Crystal & Space group & System & Theory & Length of the most stretched Ga–Sb bond at 0% shear strain [Å] & Length of the most stretched Ga–Sb bond at 1.4% shear strain [Å] & Length of the most stretched Ga–Sb bond at 3.5% shear strain [Å] & Length of the most stretched Ga–Sb bond at 7% shear strain [Å] & Length of the most stretched Ga–Sb bond at 10.5% shear strain [Å] & Length of the most stretched Ga–Sb bond at 14% shear strain [Å] \\
\hline
cubic gallium antimonide (GaSb) & #216 & fully relaxed (111)[11-2] shear deformation & DFT-r2SCAN & 2.657 & 2.660 & 2.665 & 2.674 & 2.683 & 2.692 \\